Computed values

Q: What does SCAN give for monoclinic CdZn2SeS2 (Cc) (remark: doubtful: it includes the strain energy of another functional's geometry)?
A: The energy of mixing from CdZn2Se3 and CdZn2S3 in the Cc structure is 4.733 meV/atom.